| compound | symmetry | case | method | remark | result |
|---|---|---|---|---|---|
| Ag1 Be1 Na1 S4 Si1 | C222₁ | - | r²SCAN | - | net magnetic moment 0.0 μB/atom |
| SrHf(BO3)2 | P-31c | - | r2SCAN+rVV10 | - | density 5.29 g/cm³; energy above competing phases 7 meV/atom; cohesive energy 7.07 eV/atom |
| Cs2 O6 Ti3 | P1̄ | - | r²SCAN | - | calculated band gap 0.0 eV |
| Ru4 Sc2 W1 Zr1 | R3̄m | - | r²SCAN | - | volume 16 Å³/atom |
| Na1 Sc2 Sr1 Zn6 | R3m | - | r2SCAN+rVV10 | - | bulk modulus 32 GPa |
| CsLaS2 | R-3m | - | r²SCAN | - | net magnetic moment 0.0 μB/atom |
| Ag1 Au2 In1 O6 Sc2 | C2/m | - | r²SCAN | - | shear modulus 39 GPa; Young's modulus 108 GPa |
| TlSc2S3 | P-3m1 | - | r2SCAN+rVV10 | - | formation energy -1.8 eV/atom |
| Cu4 La1 Y1 | C2/m | (100) surface | r²SCAN | perhaps lowered by a distortion | surface energy 1.1 J/m2 |
| As1 Bi1 O3 | P2₁2₁2₁ | - | r²SCAN | - | net magnetic moment 0.0 μB/atom |
| Al9 Cu1 N32 V8 Zn14 | P1 | - | r²SCAN | - | volume 11 Å³/atom |
| Ca1 Ge1 Ni1 | P4/nmm | - | r²SCAN | - | bulk modulus 67 GPa |